When the etch step (*O)SiF3 + PF5(g) → *OPF4 + SiF4(g) (PF5 breaking the last Si-O back bond; once the site has reacted with 2 HF) on OH-functionalized amorphous SiO2 at 4.1 OH/nm² (reacting Si initially has nearest neighbors F at 1.56, 1.57 and 1.57 Å and O at 1.60 Å and loses its bond to the one at 1.60 Å, 1.45 nm² cell) is calculated with r²SCAN+rVV10 (remark: one patch of a glass that a learned potential made; one site of one small amorphous model; the surface is metastable, as it has a lower form; charges from the smooth valence density), the Bader charge of the reacting Si atom at the transition state is 3.30 e, the Bader charge of the reacting O atom at the transition state is -1.57 e, the Bader charge of the reacting P atom at the transition state is 3.84 e and the Bader charge of the reacting F atom at the transition state is -0.81 e. We ran r²SCAN+rVV10 on the reaction Mo(CO)6 → MoC6O6(NH2)* (in which the surface's Si-N bond parts, with what it took from the surface in brackets) at a full inhibitor layer of hexafluoroacetylacetone (enol) (bound by Hhfac + NH2* → C5HO2F6* + NH3; 1.7 per nm²) on a-Si3N4 surface bearing 4.3 NH2 groups and 4.3 NH groups per nm² (supercell area of 1.16 nm²) (remark: one patch of a glass that a learned potential made; the slab has a lower form) and found that its Bader charge of the reacting Si atom at the transition state is 3.14 e, its Bader charge of the reacting N atom at the transition state is -1.30 e, its Bader charge of the reacting C atom at the transition state is 0.92 e and its Bader charge of the reacting O atom at the transition state is -1.29 e.